r²SCAN+rVV10 gives Au2InGa2 [No. 194] a magnetic moment per atom of 0.00 Bohr magnetons per atom.